DFT results

formula; symmetry; system; measured; method; remark; result
monoclinic Pd3AsSe; C2/m, No. 12; (100) slab, 15.3 Å film; -; HSEsol; -; density of states within about 0.2 eV of the Fermi energy 0.371 states/eV per atom
tetragonal TaVRh6; P4/mmm, No. 123; neutral antisite vanadium on the tantalum sublattice, 32-atom cell; -; PBEsol; -; density of states within about 0.4 eV of the Fermi energy 0.673 states/eV per atom
orthorhombic AuAg14Bi; Amm2, No. 38; V_{Ag}^{×} (site 5 of 7), 32-atom cell; -; r2SCAN-L; -; density of states within about 0.4 eV of the Fermi energy 0.302 states/eV per atom
tetragonal YRh4NiGa2; P4/mmm, No. 123; -; -; r2SCAN; -; "a-axis lattice constant 4.316 Å; c lattice constant 6.298 Å"
tetragonal YAlGe; I4/mmm, No. 139; Zn_{Al}, 1 in 10; -; r2SCAN; -; density of states within about 0.4 eV of the Fermi energy 0.374 states/eV per atom
orthorhombic Pd3Ag13; Amm2, No. 38; Zn_{Ag} (site 4 of 7), 1 in 26; -; r2SCAN; -; density of states within about 0.4 eV of the Fermi energy 0.259 states/eV per atom
W4STe7; Cm; neutral S interstitial, 24-atom cell, from the pure elements; -; rVV10; -; formation energy 1.5 eV
monoclinic Be2ZnCdSi4P8; C2, No. 5; -; -; HSE06; doubtful: it includes the strain energy of another functional's geometry; E_form -0.3 eV atom⁻¹
WVS2Se2; P1; neutral V vacancy (next to 1 S and 5 Se), 24-atom cell, from the pure elements; -; r2SCAN-L; doubtful: it includes the strain energy of another functional's geometry; formation energy 4.1 eV
orthorhombic TaNb2N3; Imm2, No. 44; O_{N} (site 4 of 4), 1 in 12; -; PBEsol; -; ΔE_sub -0.8 eV
monoclinic LaY2ScP4; P2/m, No. 10; V_{Sc}^{×}, 32-atom cell; -; BEEF-vdW; -; density of states within about 0.4 eV of the Fermi energy 0.377 states/eV per atom
Pd2AsTe; -; (11-20) film, about 8 Å thick, with S for the outermost Te; -; HSE06; doubtful; density of states within about 0.2 eV of the Fermi energy 0.316 states/eV per atom
PdAu5Cu4; Cmmm; -; -; EAM (force field); -; bulk modulus 141 GPa
orthorhombic Ca2AlGa7; C222, No. 21; -; -; HSE06; -; computed VBM–CBM gap 0.0 eV
orthorhombic Sr2OTe; Cmcm, No. 63; (110) slab, 4.1 Å film; -; HISS+SOC; doubtful: it includes the strain energy of another functional's geometry; surface energy σ 0.5 J/m^2
orthorhombic IrNi5; Amm2, No. 38; (010) slab, 7.6 Å film; -; r2SCAN; -; WF 4.5 eV
V2Co2Au; P4/mbm; (100) surface, 10.2 Å film; -; PBEsol; doubtful: the cells may be in different spin or electronic states, so their differences needn't come from the stated change; WF 4.3 eV
PtPdZn4; -; (100)-oriented slab, about 8 Å thick (on the ordered crystal's own axes), with Cd for the outermost Zn; -; v2-sregTM; -; computed VBM–CBM gap 0.0 eV
monoclinic CuIrS2; P2/m, No. 10; (100) slab, 5.9 Å film; -; HSE06; -; E_vac − E_CBM 3.1 eV
rhombohedral CaMgSc4O8; R3m, No. 160; Ba_{Ca}, 1 in 4; -; r2SCAN; -; ΔE_sub 3.3 eV
rhombohedral CdGa4Sb4S; R3m, No. 160; (11-20) slab, 6.4 Å film; -; HSE06; -; surface energy σ 0.5 J/m^2
monoclinic Pt4AuSn; P21/m, No. 11; (001) slab, 13.8 Å film; -; PBEsol; -; density of states within about 0.2 eV of the Fermi energy 0.749 states/eV per atom
rhombohedral FrOsF6; R-3, No. 148; Li_{i}^{×}, 24-atom cell; -; PBEsol; -; maximum change in position of a host atom 0.729 Å
monoclinic Mn2Co5; C2/m, No. 12; -; -; PBEsol; -; V/N 10 A^3/atom
rhombohedral Pt2AgCu4; R3m, No. 160; -; -; PET-MAD-S 1.6 (machine-learned potential); -; "C44 49.96 GPa; isotropic Poisson ratio (VRH) 0.321; isotropic aggregate VP 4.345 km/s; polycrystalline shear wave velocity 2.229 km/s; θD^el 311.2 K"
orthorhombic Fe3Ni5; Cmmm, No. 65; -; -; PET-OMat-S (machine-learned potential); -; V/N 11 A^3/atom
trigonal NiRhF6; P312, No. 149; -; -; HSE06; -; net magnetic moment μ 0.4 μB per atom
hexagonal WC; P-6m2; Re substituting for W, 1 in 18; -; PBEsol; -; density of states within about 0.4 eV of the Fermi energy 0.136 states/eV per atom
orthorhombic AuSn; Pnma, No. 62; (100) slab, 13.0 Å film; -; TM; -; WF 4.4 eV
Cr3Si-type Mo3Pt; -; Au_{Pt}, 1 in 8; -; r2SCAN; -; density of states within about 0.4 eV of the Fermi energy 0.953 states/eV per atom
tetragonal GeTe; P4/m, No. 83; (110) slab, 13.8 Å film; GeTe (R3m): electron affinity = 4.2 eV (2e+20 carriers per cm³, from Al-Al2O3-GeTe junction, tunnelling); r2SCAN; -; E_vac − E_CBM 4.5 eV
Li6Ba4TaNbN8; C2; -; -; MS0; -; direction-averaged hole mass mh (harmonic mean) 1.756 m_0